First-principles data

Compound; Space group; Case; Theory; E_vac − E_VBM [eV]
ordered Mg0.5Zn0.5Se; -; (11-20) surface slab, roughly 10 Å in thickness, outermost Se sites occupied by Te; PBEsol; 5.75
Au2WS4; P-42m; atomically thin sheet, 3-layer-thick film; PBE+D3(BJ); 5.07
InBPSb; P3m1; (11-20) surface, 3.9 Å film; HSE06@PBE; 5.47
SnGeSSe; R3m; (11-20) surface, 6.0 Å film; r²SCAN; 5.08